First-principles data

Crystal; System; Method; Remark; Result
V_O near the a-Al2O3/a-InGa3Zn2O8 interface; 0.4 Å into the amorphous Al2O3 from interface 2; TASK; "one site in one model; one charge is only metastable; includes a wider rearrangement of the stack; a lower structure may be missing; the same calculation in HSE06 missed its lab check"; transition level above valence band of amorphous InGa3Zn2O8 (+2/+1) 3.63 eV
interstitial H near the interface of amorphous HfO2 on amorphous InGa3Zn2O8; 0.6 Å into the amorphous InGa3Zn2O8 from interface 2, bonded to 1 O at charge +1, bonded to 1 Ga + 1 Hf at charge -1; HSE; "one site in one model; one charge is only metastable; the glass itself may hold the carrier; this method missed its lab check"; "transition level above valence band of amorphous InGa3Zn2O8 (+1/-1) 3.34 eV; transition level below conduction band of amorphous InGa3Zn2O8 (+1/-1) -0.48 eV; transition level above valence band of amorphous HfO2 (+1/-1) 3.26 eV; transition level below conduction band of amorphous HfO2 (+1/-1) 2.30 eV"